Computed values

Task: estimate the Boltzmann equation in r²SCAN result for VOF₃ (vanadium(V) oxyfluoride) [R-3, No. 148] (temperature: 300).
Answer: mean relative phonon linewidth at 300 K (BTE, r2SCAN) 10.70 %

Q: What does Boltzmann equation in r²SCAN give for MnGeO4 [Pmn21] (temperature: 300, grain: 20)?
A: The mean relative phonon linewidth at 300 K (BTE, r2SCAN) is 0.78 % and the off-diagonal share of the lattice thermal conductivity at 300 K from r2SCAN Boltzmann transport is 1.13 %.